{"compound": "6R-tantalum disulphide", "space_group": "No. 160", "system": "In_Ta (site 1 of 2), 1 in 8", "method": "DFT (LDA)", "remark": "doubtful: it includes the strain energy of another functional's geometry", "substitution energy [eV]": 3.20}
{"compound": "B1 zinc monoxide", "system": "Zr_Zn, 1 in 27", "method": "DFT (LDA)", "remark": "doubtful: it includes the strain energy of another functional's geometry", "substitution energy [eV]": -2.15}
{"compound": "rhombohedral LiLa₂FeO₆", "space_group": "No. 148", "system": "In_Li, 1 in 4", "method": "DFT-PBEsol", "remark": "not the ground state", "substitution energy [eV]": 1.07}
{"compound": "cubic Nb₂Ru₆B", "space_group": "No. 225", "system": "Ta_Nb, 1 in 8", "method": "DFT (r2SCAN)", "substitution energy [eV]": -0.19}
{"compound": "ordered chalcopyrite zinc tin diphosphide", "system": "Rh_Zn, 1 in 10", "method": "BEEF-vdW", "remark": "doubtful: it includes the strain energy of another functional's geometry", "substitution energy [eV]": 1.16}
{"compound": "SrCuSi3", "space_group": "I4mm", "system": "Ge substituting for Si (5-fold site), 1 in 27", "method": "DFT-PBEsol", "substitution energy [eV]": 0.07}
{"compound": "Au4Ga3Sb3", "space_group": "P3m1", "system": "Ag substituting for Au (site 3 of 4), 1 in 12", "method": "DFT-PBEsol", "substitution energy [eV]": 0.57}
{"compound": "cubic CoCuAl₂", "space_group": "No. 225", "system": "Zn_Cu, 1 in 8", "method": "BEEF-vdW", "remark": "doubtful", "substitution energy [eV]": 0.67}
{"compound": "orthorhombic Ga₂AlAs₃", "space_group": "No. 20", "system": "In_Ga (site 1 of 2), 1 in 8", "method": "vdW-DF2", "remark": "doubtful: it includes the strain energy of another functional's geometry", "substitution energy [eV]": 0.35}
{"compound": "tetragonal Cs₂HgSnTe₄", "space_group": "No. 121", "system": "In_Hg, 1 in 4", "method": "SevenNet-l3i5 (machine-learned potential)", "substitution energy [eV]": -0.49}
{"compound": "tetragonal MgSc₂Co", "space_group": "No. 123", "system": "Hf_Sc, 1 in 16", "method": "DFT (r2SCAN)", "substitution energy [eV]": 0.31}
{"compound": "cubic TiRhCoSn", "space_group": "No. 216", "system": "Ga_Sn, 1 in 8", "method": "DFT-PBEsol", "remark": "not the ground state", "substitution energy [eV]": -0.53}
{"compound": "rhombohedral SrRhZnIn", "space_group": "No. 160", "system": "Au_Rh, 1 in 8", "method": "SevenNet-0 (machine-learned potential)", "substitution energy [eV]": -0.30}
{"compound": "orthorhombic Sr₂Pd₄ZnP₃", "space_group": "No. 21", "system": "Li_Pd (site 1 of 3), 1 in 12", "method": "hybrid DFT (HSE06)", "substitution energy [eV]": -0.16}
{"compound": "rhombohedral magnesium orthovanadate", "space_group": "No. 166", "system": "P_O (3-fold site), 1 in 32", "method": "hybrid DFT (HSE06)", "substitution energy [eV]": 6.49}
{"compound": "trigonal U₂SbN₂", "space_group": "No. 164", "system": "S_Sb, 1 in 6", "method": "DFT (r2SCAN)", "substitution energy [eV]": -2.00}
{"compound": "tetragonal TiTaC₂", "space_group": "No. 141", "system": "Si_C, 1 in 16", "method": "SevenNet-0 (machine-learned potential)", "substitution energy [eV]": 2.88}
{"compound": "rhombohedral MnBi₂GeS₆", "space_group": "No. 146", "system": "Sb_Bi (site 1 of 2), 1 in 6", "method": "AM05", "remark": "not the ground state; doubtful: it includes the strain energy of another functional's geometry", "substitution energy [eV]": 1.41}
{"compound": "hexagonal TlBr₂I", "space_group": "No. 194", "system": "S_I, 1 in 8", "method": "hybrid DFT (HSE06)", "remark": "doubtful: it includes the strain energy of another functional's geometry", "substitution energy [eV]": 2.25}
{"compound": "tetragonal Mn₂Pt₉Sn", "space_group": "No. 123", "system": "Ti_Mn, 1 in 4", "method": "r²SCAN+rVV10", "substitution energy [eV]": -1.89}
{"compound": "monoclinic Ag₂In₂STe₃", "space_group": "No. 5", "system": "O_S, 1 in 4", "method": "MACE-MPA-0 (machine-learned potential)", "substitution energy [eV]": -0.75}
{"compound": "cubic MoCoGa", "space_group": "No. 216", "system": "Ir_Co, 1 in 8", "method": "DFT (LDA)", "substitution energy [eV]": 0.24}
{"compound": "tetragonal MgLaPd₂Ga", "space_group": "No. 119", "system": "Zr_La, 1 in 5", "method": "r²SCAN+SOC", "remark": "doubtful: it includes the strain energy of another functional's geometry", "substitution energy [eV]": 1.32}
{"compound": "orthorhombic nickel monoboride", "space_group": "No. 63", "system": "O_B, 1 in 12", "method": "r²SCAN+rVV10", "substitution energy [eV]": 0.87}